N12 predicts that AuAlI4 (No. 82) has a c13 of 2.92 GPa, a c33 of 9.91 GPa, a c44 of 4.63 GPa, a polycrystalline Poisson's ratio ν (Hill average) of 0.102, a polycrystalline longitudinal sound velocity of 1.236 km s⁻¹ and a transverse elastic wave velocity in the polycrystal of 0.823 km s⁻¹.